G0W0@ωB97X-D3(BJ)//ωB97X-D3(BJ) gives gaseous Ru(acac)2(CO) (name: bis(acetylacetonato)(carbonyl)ruthenium) (remark: not checked against measurements) a binding energy of the occupied level numbered 31 from the HOMO, degenerate sets counted once of 23.8 eV, a binding energy of the occupied level numbered 32 from the HOMO, degenerate sets counted once of 24.5 eV, a binding energy of the occupied level numbered 33 from the HOMO, degenerate sets counted once of 31.3 eV and a binding energy of the occupied level numbered 34 from the HOMO, degenerate sets counted once of 33.7 eV.